{"compound": "low-density a-InGaZnO4 (ρ = 5.53 g/cm³)", "system": "Ga atom (neighbours O at 1.83, 1.85 and 1.87 Å; H at 1.63 Å; nearest metal Ga at 3.10 Å; 1.63 Å from the defect) at an O vacancy holding one H (charge +1; as H on metal; the missing O was bonded to 1 Ga and 2 Zn; nearest metals Ga at 1.7 Å, Zn at 1.8 Å, Zn at 2.4 Å, Zn at 3.3 Å and Zn at 3.4 Å)", "method": "HSE06 on r²SCAN geometries", "remark": "such values missed their lab check; a learned potential made the glass", "⁷¹Ga C_Q [MHz]": -10.5, "asymmetry parameter η of the electric field gradient tensor": 0.65}